Computed values

Q: What does DD-PBE0 on HSE06 geometries give for the O vacancy (VO) in bixbyite In2O3 (Ia-3) (charge +1, spin 1/2, about C1 symmetry, nucleus: In with 5 O at 2.10 to 2.18 Å, 4.12 Å from the atom with the most spin) (remark: probably depends on the cell's size; the isotropic part lacks core polarization)?
A: The indium-115 isotropic HFC constant is 423 MHz and the ¹¹⁵In anisotropic HF coupling A_aniso (A∥ = A_iso + 2A_aniso) is 8.91 MHz.